DFT results

Calculations on Al5Sb4As in #166 with PET-OMAD-S (machine-learned potential) yield a G_Hill of 27.43 GPa, a Young's modulus E in the Hill approximation of 72.25 GPa, an elastic modulus C11 of 101.3 GPa, an elastic modulus C12 of 40.23 GPa, an elastic modulus C13 of 53.45 GPa and an elastic modulus C33 of 95.09 GPa.

Calculations on In2Ge3S3Te3 in #160 with rVV10 yield an E_f of -0.28 eV/atom.

Calculations on AlTa5C2 in #187 with PET-OMAD-S (machine-learned potential) yield a lowest optical-branch frequency at the BZ center (negative for an imaginary mode) of 35.63 1/cm.

Calculations on MnSrSO6 in #149 with HSE06 yield an elastic modulus C33 of 173.9 GPa, an elastic modulus C44 of 49.14 GPa, a maximum spin magnetic moment on a single atom of 2.709 Bohr magnetons, a polycrystalline Poisson's ratio ν (Hill average) of 0.282, a polycrystalline longitudinal sound velocity of 7.199 km/s and a v_t (polycrystal) of 3.965 km/s.

With LDA, we obtain for GaMnNb in #194 an elastic modulus C33 of 331.9 GPa, an elastic modulus C44 of 56.51 GPa, a maximum spin magnetic moment on a single atom of 2.061 Bohr magnetons, a MAE per atom (> 0 for easy axis) of 0.012 meV/atom, a uniaxial magnetocrystalline anisotropy constant K_u (positive for easy axis) of 0.144 MJ/m³ and an element-resolved orbital moment for the most magnetic element of 0.052 Bohr magnetons.

Calculations on Pt2Li7 in #162 with HSE06 (remark: without LO-TO splitting) yield a top zone-centre optical mode of 439 1/cm.

Calculations on Ni2CoAl4 in P4/mmm with PBEsol+SOC yield a density of electronic states g(E) within roughly 0.2 eV on either side of the Fermi level of 0.600 states/eV per atom, a maximum spin magnetic moment on a single atom of 0.464 Bohr magnetons and a maximum absolute site-resolved orbital moment m_orb of 0.025 Bohr magnetons.

With r2SCAN+D3(BJ), we obtain for BiAgSb2Te4 in #47 (remark: doubtful) a density of electronic states g(E) within roughly 0.4 eV on either side of the Fermi level of 0.459 states/eV per atom.

Calculations on Li2AlGaTe4 in Pc with GAM yield a hole effective mass m_h* harmonically averaged over directions of 0.416 m₀.

Calculations on MnTi4 in #87 with PBEsol yield a volume per atom of 15.1 Å3/atom.

Calculations on Pd3PtFe4 in #12 with EAM (force field) yield a G_Hill of 56.91 GPa, a Young's modulus E in the Hill approximation of 154.3 GPa, a polycrystalline Poisson's ratio ν (Hill average) of 0.355, a polycrystalline longitudinal sound velocity of 4.673 km/s, a v_t (polycrystal) of 2.213 km/s and a Debye temperature (elastic) of 313.9 K.

With HSE06, we obtain for Cu2Sr2O5 in #55 (uniaxial [100] strain of -2.4%) a volume per atom of 12.2 Å3/atom.